Calculations on the (110) surface of MgGeP2 (I-42d) (8.2 Å film) with HSE06@PBE yield a theoretical VBM–CBM gap of 1.76 eV. Experimentally, bulk MgGeP2 (sphalerite, F-43m) has a band gap of 2.0 eV.
With GGA-PBE, we obtain for a neutral oxygen interstitial in hexagonal hafnium diboride (supercell size: 24 atoms, chemical potential limit: B-rich) an E<sub>form</sub> of 2.42 eV.
Calculations on the (110) surface of Pb6S3SeTe2 (P2/m) (3.8 Å film) with PET-OMat-S (machine-learned potential) yield a γ<sub>surf</sub> of 0.36 J/m².
Calculations on Pb<sub>3</sub>SnPt<sub>4</sub>Ti<sub>4</sub> (P-43m, No. 215) with GGA-PBE yield a hole effective mass (harmonic mean over directions) of 0.676 m_e.